DFT results

1. HfPtAl (P-62c): a learned potential, on slabs that it relaxed and DFT didn't area-weighted surface energy of the Wulff shape (MLIP-relaxed slabs, no DFT relaxation) 2.28 J m⁻², surface area share of the dominant form in the equilibrium morphology (slabs relaxed by ML potential, not DFT) 44 %, equilibrium crystal shape (ECS) flatness (slabs relaxed by ML potential, not DFT) 1.088, elongation of the Wulff construction from slabs optimized with a machine learning interatomic potential but not with DFT 1, sphericity Ψ of the Wulff construction from slabs optimized with a machine-learned interatomic potential and not with DFT 0.97
2. TbBiV2O8 (I-4m2): r2SCANh atomic volume 13.8 Å3/atom
3. testibiopalladite (PdSbTe), (100) surface: DFT-r2SCAN DFT-r2SCAN adsorption energy of atomic oxygen 1.39 eV, energy of adsorption of CO (r²SCAN meta-GGA) -0.46 eV, r2SCAN adsorption energy of O relative to that of CO 1.849 eV
4. (210) Ta2MoIr surface (P4_2/mmc): DFT-r2SCAN E_surf 2.94 J m⁻²
5. Ga17AlO18(AsO4)6 (P1): r2SCANh formation energy per atom -1.90 eV atom⁻¹
6. CdI2-type ZrTe2: DFT-r2SCAN ρ 5.89 g/cm^3, energy above the lowest-energy combination of other phases -86 meV atom⁻¹, cohesive energy per atom 4.48 eV atom⁻¹, N(E_F) 0.14 per eV per atom [experiment: density = 6.38 g/cm³, cohesive energy = 4.58 eV per atom (heats of formation)]
7. AgVF6 (C2/m): DFT-HSE06 computed E_g (direct) 2.17 eV
8. (100) ScHf5N4 surface (C2/m): DFT-r2SCAN E_surf 1.74 J m⁻²
9. MgAl2Te4 (I-4), (110) surface: r2SCAN+rVV10 E_surf 0.57 J m⁻²
10. HoOs2 (P63/mmc), (10-10) surface: DFT-r2SCAN E_vac − E_F 3.21 eV
11. AgZn2BO4 (I-42m): HSEsol atomic volume 10.1 Å3/atom
12. Si24OSe47 (P1): DFT-HSE06 computed VBM–CBM gap 2.48 eV
13. Ba2ZnN2 (I4/mmm), neutral missing nitrogen atom, N-rich limit: DFT-r2SCAN E_form 1.17 eV
14. PtAl5 (I4/mcm): DFT-r2SCAN √⟨v_F²⟩ 7.68 10⁵ m/s, a-axis plasma energy ħω_p 2.90 eV, b-axis plasma frequency 2.90 eV, c-axis plasma energy ħω_p 5.69 eV
15. ScSi3 (Cmcm), fluorine interstitial defect: DFT-r2SCAN (remark: with the framework broken) interstitial fluorine binding energy 2.67 eV
16. LaBN2 (P-1): r2SCAN+rVV10 bulk elastic modulus 133 GPa